DFT results

SiO2 in P41212, α-cristobalite structure, in shear on (010) along [100], other stresses relaxed
functional: r²SCAN
τ_true at shear strain γ = 42%: 11.6 GPa
τ_true at shear strain γ = 45.5%: 13.0 GPa
τ_true at shear strain γ = 49%: 14.5 GPa
τ_true at shear strain γ = 52.5%: 15.8 GPa

m-hafnium(IV) oxide, S dopant on an O site neighboring interstitial Cu, charge 0, spin 1/2, on the O site with 3 Hf at a mean 2.08 Å, about C1 symmetry, nucleus: O with 4 Hf at 2.10 to 2.26 Å and 1 Cu at 2.31 Å, 2.31 Å from the atom with the most spin
functional: PBEsol on HSE06 geometries
remark: this charge is never the stable one
isotropic ¹⁷O hyperfine constant A_iso: -49.3 MHz
anisotropic ¹⁷O hyperfine coupling constant b (A∥ = a + 2b): -10.7 MHz
¹⁷O CQ: 1.34 MHz
∫(ρ↑ − ρ↓) dV over the atom's Voronoi cell: 0.081 electrons